Calculated properties

| compound | space group | system | functional | remark | result |
|---|---|---|---|---|---|
| Ca₄Nb₂O₉ | P2₁/c, no. 14 | conduction electrons | r2SCAN with spin–orbit coupling | - | 300 K Seebeck coefficient when doped to 1e+18 carriers per cubic centimeter -575 uV/K; 300 K Seebeck coefficient when doped to 1e+19 carriers per cubic centimeter -380 uV/K; 300 K Seebeck coefficient when doped to 1e+20 carriers per cubic centimeter -212 uV/K; 300 K Seebeck coefficient when doped to 1e+21 carriers per cubic centimeter -87 uV/K |
| BaLaMgO₆Ta | F-43m, no. 216 | hole carriers | r2SCAN with spin–orbit coupling | - | 300 K Seebeck coefficient when doped to 1e+18 carriers per cubic centimeter 760 uV/K; 300 K Seebeck coefficient when doped to 1e+19 carriers per cubic centimeter 562 uV/K; 300 K Seebeck coefficient when doped to 1e+20 carriers per cubic centimeter 365 uV/K; 300 K Seebeck coefficient when doped to 1e+21 carriers per cubic centimeter 176 uV/K |
| BaO₁₂Sr₃Zr₄ | Pm, no. 6 | conduction electrons | r2SCAN with spin–orbit coupling | - | 300 K Seebeck coefficient when doped to 1e+18 carriers per cubic centimeter -498 uV/K; 300 K Seebeck coefficient when doped to 1e+19 carriers per cubic centimeter -305 uV/K; 300 K Seebeck coefficient when doped to 1e+20 carriers per cubic centimeter -151 uV/K; 300 K Seebeck coefficient when doped to 1e+21 carriers per cubic centimeter -62 uV/K |
| double perovskite Ba₂InNbO₆ | - | conduction electrons | HSE06 with spin–orbit coupling | - | 300 K Seebeck coefficient when doped to 1e+18 carriers per cubic centimeter -734 uV/K; 300 K Seebeck coefficient when doped to 1e+19 carriers per cubic centimeter -536 uV/K; 300 K Seebeck coefficient when doped to 1e+20 carriers per cubic centimeter -340 uV/K; 300 K Seebeck coefficient when doped to 1e+21 carriers per cubic centimeter -158 uV/K |
| Ca₃N₇P₃ | P2/c, no. 13 | conduction electrons | r2SCAN with spin–orbit coupling | - | 300 K Seebeck coefficient when doped to 1e+18 carriers per cubic centimeter -548 uV/K; 300 K Seebeck coefficient when doped to 1e+19 carriers per cubic centimeter -352 uV/K; 300 K Seebeck coefficient when doped to 1e+20 carriers per cubic centimeter -176 uV/K; 300 K Seebeck coefficient when doped to 1e+21 carriers per cubic centimeter -87 uV/K |
| LaScTeO6 | P-31c | holes | HSE06 with spin–orbit coupling | - | 300 K Seebeck coefficient when doped to 1e+18 carriers per cubic centimeter 710 uV/K; 300 K Seebeck coefficient when doped to 1e+19 carriers per cubic centimeter 511 uV/K; 300 K Seebeck coefficient when doped to 1e+20 carriers per cubic centimeter 315 uV/K; 300 K Seebeck coefficient when doped to 1e+21 carriers per cubic centimeter 133 uV/K |
| YWB4 | Pbam | holes | r2SCAN with spin–orbit coupling | The undoped crystal's own electrons and holes change the coefficient by 10 μV/K or more up to 10¹⁸ per cm³ at 300 K, up to 10¹⁹ at 600 K and up to 10²⁰ at 900 K, and the second set's often at heavier doping and lower temperature too. Those values, of which some even have their sign reversed, hang on the gap, and on giving electrons and holes the same relaxation time. r2SCAN usually makes a gap too narrow. HSE06 gives these bands a gap of 0.44 eV | 300 K Seebeck coefficient when doped to 1e+18 carriers per cubic centimeter 485 uV/K; 300 K Seebeck coefficient when doped to 1e+19 carriers per cubic centimeter 322 uV/K; 300 K Seebeck coefficient when doped to 1e+20 carriers per cubic centimeter 146 uV/K; 300 K Seebeck coefficient when doped to 1e+21 carriers per cubic centimeter 41 uV/K |
| Ba₃CaO₆Pd | R-3c, no. 167 | conduction electrons | r2SCAN with spin–orbit coupling | The electrons are so heavy that they may hop rather than move in bands, which the calculation assumes | 300 K Seebeck coefficient when doped to 1e+18 carriers per cubic centimeter -757 uV/K; 300 K Seebeck coefficient when doped to 1e+19 carriers per cubic centimeter -558 uV/K; 300 K Seebeck coefficient when doped to 1e+20 carriers per cubic centimeter -361 uV/K; 300 K Seebeck coefficient when doped to 1e+21 carriers per cubic centimeter -171 uV/K |
| CaNb₂O₆ | Pbam, no. 55 | hole carriers | r2SCAN with spin–orbit coupling | - | 300 K Seebeck coefficient when doped to 1e+18 carriers per cubic centimeter 663 uV/K; 300 K Seebeck coefficient when doped to 1e+19 carriers per cubic centimeter 465 uV/K; 300 K Seebeck coefficient when doped to 1e+20 carriers per cubic centimeter 270 uV/K; 300 K Seebeck coefficient when doped to 1e+21 carriers per cubic centimeter 98 uV/K |
| Ag5SbS4 | Cmc21 | electrons | HSE06 with spin–orbit coupling | - | 300 K Seebeck coefficient when doped to 1e+18 carriers per cubic centimeter -331 uV/K; 300 K Seebeck coefficient when doped to 1e+19 carriers per cubic centimeter -154 uV/K; 300 K Seebeck coefficient when doped to 1e+20 carriers per cubic centimeter -67 uV/K |
| SrTi2O5 | C2 | holes | HSE06 with spin–orbit coupling | - | 300 K Seebeck coefficient when doped to 1e+18 carriers per cubic centimeter 687 uV/K; 300 K Seebeck coefficient when doped to 1e+19 carriers per cubic centimeter 488 uV/K; 300 K Seebeck coefficient when doped to 1e+20 carriers per cubic centimeter 290 uV/K; 300 K Seebeck coefficient when doped to 1e+21 carriers per cubic centimeter 89 uV/K |
| Na₂O₁₃W₄ | C2/m, no. 12 | hole carriers | r2SCAN with spin–orbit coupling | - | 300 K Seebeck coefficient when doped to 1e+18 carriers per cubic centimeter 703 uV/K; 300 K Seebeck coefficient when doped to 1e+19 carriers per cubic centimeter 504 uV/K; 300 K Seebeck coefficient when doped to 1e+20 carriers per cubic centimeter 305 uV/K; 300 K Seebeck coefficient when doped to 1e+21 carriers per cubic centimeter 103 uV/K |